compound, space group, method, remark, calculated band-gap energy [eV]
Cu2As, P4/nmm, revPBE, -, 0.00
SnPtSe4, P2/m, optB88-vdW, doubtful: so small a gap may close between the k-points, 0.03